monoclinic zirconium oxide (P21/c, No. 14), Nb–Ge defect pair (Nb_Zr–Ge_Zr), charge -2, spin 1/2, about C1 symmetry, nucleus: Zr with 7 O at 2.05 to 2.28 Å, 3.42 Å from the atom with the most spin by HSE06 (remark: hardly checked against measurements for such a metal; the isotropic part lacks core polarization) => ⁹¹Zr dipolar hyperfine term T (A∥ = a_iso + 2T) -0.52 MHz
(101)-oriented alpha-cristobalite SiO2 with 4.9 Q3 Si-OH surface sites per nm², band of the symmetric Hf-N stretch of N bonded to two C and Hf (mixed with the rock of CH3 bonded to N; symmetric N-C stretch of CH3 bonded to N; one mode per cell) at the reacting site after the step Zn-O-H* + Hf(NMe2)4 → Zn-O-Hf(NMe2)3* + HNMe2 (earlier: ZnMe2 binds at O-H and loses Me as CH4, then H2O replaces the grafted group's Me with OH, releasing CH4), 1.6 nm² surface cell by PBEsol (remark: not checked against measurements; the product may have lower forms) => IR intensity per cell with the field normal to the surface 12 km/mol
bare hex-La2O3(0001), ordered monolayer of the sulfonic acid C12H26O3S (R-SO3H → RSO3* + H*, R = dodecyl, H* on a surface anion) by optB88-vdW on rev-vdW-DF2 geometries (remark: not checked against measurements; a small difference, which magnifies errors; at one density or more, includes a rearrangement of the surface) => incremental reaction energy per added molecule (2.99 → 3.74 nm⁻², negative if exothermic) -5.3 eV, incremental reaction energy per added molecule (3.74 → 4.99 nm⁻², negative if exothermic) 0.1 eV
amorphous In-Zn oxide (In:Zn = 5:1), O atom (of a hydroxyl; neighbours Zn at 1.91 Å (which has 3 O), Zn at 1.96 Å (4 O); H at 1.000 Å; 1.0 Å from the defect) at interstitial H (charge -1; as a hydroxyl; nearest metals Zn at 2.4 Å, Zn at 2.4 Å, Zn at 2.5 Å, In at 2.5 Å and In at 3.1 Å) by r²SCAN (remark: not checked against measurements; a learned potential made the glass; metals trap two of the electrons, and in HSE06 such forms are almost never as stable as charge +1; includes a lasting rearrangement of the glass; without the cell's charged background, about 0.2 eV higher per unit of positive charge; with the core hole its sign may differ) => O 1s binding energy shift in the initial-state approximation, relative to the O mean in the pristine film 0.02 eV, initial-state O 1s core-level shift (CLS) from the same atom's binding energy in the pristine structure -0.48 eV
4H-SiC (P63mc) with O on 1.56% of the C sites (7.6×10²⁰ cm⁻³), periodic array of neutral dopants, site beside 4 Si (quasi-cubic), at the undoped r2SCAN lattice, site symmetry m, no spin-orbit coupling by TASK on r2SCAN geometries (remark: not checked against measurements; another form is close in energy, and other methods may prefer it) => conduction-band velocity normalised to the undoped value, after correction for supercell folding, at the energy to which one electron per dopant would fill the band 0.97, retained spectral weight (unfolded conduction band, at the level for 1 electron/dopant) 68 %, fraction of conduction-band weight on oxygen at the level one electron per dopant would fill to 0.4 %, projection of the pristine host conduction band onto the atom the dopant replaces, at the Fermi energy assuming one electron per dopant 0.8 %
(001) facet of SnF4, reaction Sn* + F* + CH3COOH(g) → Sn(CH3COO)* + HF(g) at a top Sn atom (originally bonded to 6 F), 1.65 nm² supercell by ωB97M-V//r2SCAN+rVV10 (remark: not checked against measurements) => reaction energy for uptake of the ligand -0.26 eV
4H-SiC (P63mc), S on C's site next to a vacancy of Si, 4H polytype, charge -1, spin 1/2, on the hexagonal site of C and the quasi-cubic site of Si, about C1 symmetry, nucleus: Si with 4 C at 1.85 to 1.89 Å, 1.85 Å from the atom with the most spin by HSE06 (remark: the isotropic part lacks core polarization) => A_iso(²⁹Si) 32.1 MHz, ²⁹Si dipolar hyperfine coupling T (A∥ = a_iso + 2T) 1.37 MHz
the aqueous cleavage of the Ge-Si bond of GeH2(OH)-SiH3 (a cluster model of SiGe) by water (helped by H3PO4), 3 further explicit waters, etchant at 1 mol/L, direct path with no adduct by ωB97M-V/SMD//B3LYP-D4 (remark: this method missed its lab check) => Gibbs energy change ΔG for forming the prereaction complex from the separated reactants at 25 °C 24.2 kJ mol⁻¹, G_rel(TS1) for Ge-O formation, Ge-Si scission and H transfer (T = 25 °C, separated reactants = 0) 171.8 kJ mol⁻¹, Gibbs free energy of the intermediate (bond cleaved, new group on the central atom) relative to the separated reactants at 25 °C 164.5 kJ mol⁻¹, free energy at 25 °C of the second activated complex (3 hydrogen transfers) relative to the sum of the individual reactant free energies 167.2 kJ mol⁻¹, relative free energy of the product complex (PC) at 25 °C, with the sum of the isolated reactants set to zero -1.5 kJ mol⁻¹
ZrN (Fm-3m), in shear on (001) along [100], other stresses relaxed by RPBE (remark: not checked against measurements) => engineering shear strain at peak shear stress 28 %
reaction Ta((CH3)3CN)(N(CH3)2)* → Ta(N(CH3)2)* + (CH3)3CN* on Al-terminated Al3Ta(110) precovered with 17.2 Al per nm², supercell area of 1.4 nm² by RPBE//rev-vdW-DF2 (remark: this method puts whole depositions too far uphill; the surface itself rearranges; an adsorbed state may be short-lived) => reaction energy at infinite separation of the adsorbed species -0.39 eV
diamond cubic Si (Fd-3m), interstitial C, net spin 1 μB at charge +1 and 0 μB at charge 0 by r²SCAN (remark: such energies were too low in their lab check) => photon energy of vertical emission on electron capture at charge +1, if radiative 0.56 eV, vertical optical ionization energy, electron to the conduction band, initial charge state 0 0.73 eV, optical ionization energy (vertical) for hole detrapping from charge +1 0.21 eV
ruthenium metal (Ru) (P63/mmc, No. 194), Zn randomly substituted for Ru, defect-to-lattice-site ratio 6.2:100 by PBEsol => density ρ 12.4 g cm⁻³, volume dilatation referred to a perfect lattice of as many sites (uncertain by no less than 0.5 percentage points) 0.1 %
clean AlN(000-1)-2×2 with Al adatoms, reaction B(C2H5)3(g) → B(C2H5)2* + C2H5* (dissociative adsorption; B(C2H5)2 goes to the N rest atom and C2H5 to the Al adatom) at an adatom and the nearest rest atom (bare Al and bare N), 1.00 nm² cell by ωB97M-V//r2SCAN+rVV10 (remark: not checked against measurements) => binding energy before reaction (negative if bound) -1.82 eV, ΔE_rxn from the separated reactants to the product -3.45 eV
gas-phase ion-pair formation e⁻ + La(NH2)(OiPr)2 → La(OiPr)2⁺ + NH2⁻ + e⁻ by r2SCAN-D4//ωB97X-D3(BJ) (remark: not checked against measurements) => Eth (thermochemical, 0 K) 7.77 eV
bond cleavage in CH3OH* to yield CH2OH* and H* on Mo(110) with an acetylacetonate adlayer of 2.3 ligands nm⁻², 1.75 nm² cell, acac: acetylacetonate by rev-vdW-DF2 (remark: this method missed its lab check on clean surfaces' barriers; the layer has a lower arrangement that the search missed; the barrier may be too high, as the path starts above the reactants' lowest state; any barrier to entering the layer is left out) => ETS relative to the gas-phase reactant 0.26 eV
CH3CH2I(ads) → C2H5(ads) + I(ads) on Ir(111) at a CH2CHCH2 precoverage of 2.9 nm⁻², supercell area of 1.03 nm² by RPBE//rev-vdW-DF2 (remark: the program warned about an electronic state; the layer rearranges into a higher form than its reference, and a lower one may exist; the reactant is unbound in this method, so this means little) => forward barrier Ea,fwd, referenced to the adsorbed reactant 0.67 eV
single cobalt atom on the (110) face of rhodium by PBEsol (remark: the same calculation in r2SCAN+rVV10 missed its lab check on barriers) => hopping barrier along the easiest diffusion direction 0.475 eV, surface migration energy by the hopping mechanism, second easiest direction 1.456 eV, adatom–surface atom exchange barrier, Eex 0.841 eV
bare Ag(111) surface, band of the umbrella of CH3 bonded to N (mixed with the antisymmetric deformation of CH3 bonded to Si; 2 modes per cell) at the reacting site after the step SiMe3(NMe2) → SiMe3* + NMe2*, 1.2 nm² surface cell by rev-vdW-DF2 (remark: such values missed their lab check in r2SCAN+rVV10; the product may have lower forms) => intensity-weighted mean harmonic frequency 1390 cm^-1
bare Cu(111), N atom (bonded to 2 C and Si, and to Cu of the surface; one of 2 alike) of intact adsorbed SiMe(NMe2)3, coverage 1.14 per nm² by r2SCAN+rVV10 => bonded N–C distance 1.48 Å, bonded N–Si distance 1.78 Å, length of the N-Cu bond to the substrate 2.34 Å, height relative to the topmost heavy atom of the surface before adsorption 2.5 Å
product adduct in the gas-phase ligand-exchange reaction of Al(C2H5)2(CH3) with Zn(C2H5)2 to give Al(C2H5)3 and Zn(C2H5)(CH3), singlet spin state by ωB97M-V//ωB97X-D3(BJ) (remark: not checked against measurements) => H_rel (298 K, separated reactants as zero) -50.2 kJ mol⁻¹
anatase TiO2(101) fluorinated to 10.3 F per nm², reaction TiH* + F* + SiH4(g) → TiH2* + SiH3F(g) at a top Ti atom (originally bonded to 4 O and 2 F), 1.16 nm² supercell by rev-vdW-DF2//r2SCAN+rVV10 (remark: not checked against measurements; a state may be metastable) => reaction energy for uptake of the ligand 0.54 eV
the reaction Rh(CH2CHCH2)(CO)2* → Rh(CO)2* + CH2CHCH2* on Si-terminated MnP-type RhSi(011) (axes b < a < c) precovered with 12.6 Si per nm², 1.58 nm² cell by optB88-vdW//rev-vdW-DF2 (remark: the same calculation in rev-vdW-DF2 missed its lab check on clean surfaces' barriers; the search may have missed a lower arrangement of the layer) => ETS relative to the gas-phase reactant -1.76 eV, transition-state energy relative to that on the clean surface, both referenced to the gas phase 0.91 eV
zircon-type hafnium orthosilicate, vacancy–Ti defect pair (V_O–Ti_Hf), Q = -1, S = 1/2, point group ~Cs by r2SCAN on HSE06 geometries => net unpaired spin on all hafnium atoms combined 0.00 electrons, net unpaired spin on all oxygen atoms combined 0.05 electrons, net unpaired spin on all silicon atoms combined -0.01 electrons, net unpaired spin on all titanium atoms combined 0.95 electrons
bare Ge(100), with buckled dimers (p(2×2)), surface Ge atom (bonded to 3 Ge, and to N of the adsorbate; 0.4 Å below the adsorbate-free surface's top heavy atom; one of 3 alike) beside reacted Sn(NMe2)4 (split into C6H18N3Sn (on Ge) and C2H6N (on Ge)), coverage 0.78 per nm² by r2SCAN+rVV10 (remark: other products may be lower) => minimum Ge–Ge bond length 2.47 Å, length of the longest germanium–germanium bond 2.55 Å, Ge(surface)-N(adsorbate) bond distance 1.87 Å